Computed values

| compound | symmetry | system | method | result |
|---|---|---|---|---|
| P₂PtS₆ | R3, no. 146 | temp. 600 K | r2SCAN+rVV10 | median vg of heat-carrying phonons along the direction of lowest κ 1.8 km/s; median lifetime of heat-carrying phonons along the direction of lowest thermal conductivity 23 ps |
| Cs₂MnSnTe₄ | Fddd, no. 70 | temp. 300 K | r2SCAN+rVV10 | median vg of heat-carrying phonons along the direction of lowest κ 0.75 km/s; median lifetime of heat-carrying phonons along the direction of lowest thermal conductivity 13 ps |
| CmHBr₂ | P6₃/mmc, no. 194 | temp. 600 K | r2SCAN+rVV10 | median vg of heat-carrying phonons along the κ_max direction 1.8 km/s; median relaxation time of heat-carrying phonons along the highest-κ direction 8.0 ps |
| IrMgO₄ | Pnc2, no. 30 | temp. 300 K | r2SCAN | median vg of heat-carrying phonons along the direction of lowest κ 2.4 km/s; median lifetime of heat-carrying phonons along the direction of lowest thermal conductivity 31 ps |
| AlCsF₆Pd | Pnma, no. 62 | temp. 300 K | r2SCAN | median vg of heat-carrying phonons along the direction of lowest κ 1.4 km/s; median lifetime of heat-carrying phonons along the direction of lowest thermal conductivity 1.7 ps |
| InSiS3 | P-31m | at 600 K | r2SCAN+rVV10 | median vg of heat-carrying phonons along the κ_max direction 2.9 km/s; median relaxation time of heat-carrying phonons along the highest-κ direction 12 ps |
| BaCoNb₂O₈ | P-1, no. 2 | temp. 600 K | r2SCAN+U | median vg of heat-carrying phonons along the direction of lowest κ 1.3 km/s; median lifetime of heat-carrying phonons along the direction of lowest thermal conductivity 1.1 ps |
| GeSb | C2/m, no. 12 | temp. 600 K | r2SCAN+rVV10 | median vg of heat-carrying phonons along the κ_max direction 1.5 km/s; median relaxation time of heat-carrying phonons along the highest-κ direction 15 ps |
| β-HfIN | - | temp. 600 K | r2SCAN+rVV10 | median vg of heat-carrying phonons along the direction of lowest κ 1.2 km/s; median lifetime of heat-carrying phonons along the direction of lowest thermal conductivity 48 ps |
| ordered Zr₀.₇₅Ti₀.₂₅S₂ | R-3m, no. 166 | temp. 300 K | r2SCAN+rVV10 | median vg of heat-carrying phonons along the κ_max direction 3.5 km/s; median relaxation time of heat-carrying phonons along the highest-κ direction 21 ps |
| Sn3O4 | Pbam | at 600 K | r2SCAN | median vg of heat-carrying phonons along the direction of lowest κ 1.3 km/s; median lifetime of heat-carrying phonons along the direction of lowest thermal conductivity 10 ps |
| MgAl2Se4 | I-42m | at 300 K | r2SCAN+rVV10 | median vg of heat-carrying phonons along the κ_max direction 1.8 km/s; median relaxation time of heat-carrying phonons along the highest-κ direction 23 ps |
| GdKO₃Pd | C2/m, no. 12 | temp. 300 K | r2SCAN | median vg of heat-carrying phonons along the κ_max direction 2.6 km/s; median relaxation time of heat-carrying phonons along the highest-κ direction 11 ps |
| ClO₃SrV | Pnma, no. 62 | temp. 300 K | r2SCAN | median vg of heat-carrying phonons along the direction of lowest κ 1.9 km/s; median lifetime of heat-carrying phonons along the direction of lowest thermal conductivity 3.6 ps |
| Ca3AlP3 | Pnma | at 300 K | r2SCAN | median vg of heat-carrying phonons along the κ_max direction 2.1 km/s; median relaxation time of heat-carrying phonons along the highest-κ direction 4.5 ps |
| AsPtS₄ | C2/m, no. 12 | temp. 600 K | r2SCAN+rVV10 | median vg of heat-carrying phonons along the direction of lowest κ 1.3 km/s; median lifetime of heat-carrying phonons along the direction of lowest thermal conductivity 21 ps |
| HfP₂Se₆ | R3, no. 146 | temp. 300 K | r2SCAN+rVV10 | median vg of heat-carrying phonons along the direction of lowest κ 1.2 km/s; median lifetime of heat-carrying phonons along the direction of lowest thermal conductivity 46 ps |
| NbSe2Cl2 | P-1 | at 300 K | r2SCAN+rVV10 | median vg of heat-carrying phonons along the κ_max direction 2.6 km/s; median relaxation time of heat-carrying phonons along the highest-κ direction 18 ps |
| BBa₄Mn₃O₁₀ | Amm2, no. 38 | temp. 300 K | r2SCAN+U | median vg of heat-carrying phonons along the direction of lowest κ 1.9 km/s; median lifetime of heat-carrying phonons along the direction of lowest thermal conductivity 3.0 ps |
| ErBi2O4I | P4/mmm | at 300 K | r2SCAN | median vg of heat-carrying phonons along the κ_max direction 1.7 km/s; median relaxation time of heat-carrying phonons along the highest-κ direction 9.6 ps |
| MnPSe₃ | R-3, no. 148 | temp. 300 K | r2SCAN+rVV10 | median vg of heat-carrying phonons along the direction of lowest κ 1.4 km/s; median lifetime of heat-carrying phonons along the direction of lowest thermal conductivity 36 ps |
| Ni₂O₄Sr | P2₁/m, no. 11 | temp. 300 K | r2SCAN+U | median vg of heat-carrying phonons along the κ_max direction 2.4 km/s; median relaxation time of heat-carrying phonons along the highest-κ direction 3.7 ps |
| La₂OS₂ | Pnma, no. 62 | temp. 300 K | r2SCAN | median vg of heat-carrying phonons along the direction of lowest κ 1.5 km/s; median lifetime of heat-carrying phonons along the direction of lowest thermal conductivity 24 ps |
| MnO₆PtSb | C2/c, no. 15 | temp. 300 K | r2SCAN+U | median vg of heat-carrying phonons along the κ_max direction 2.3 km/s; median relaxation time of heat-carrying phonons along the highest-κ direction 15 ps |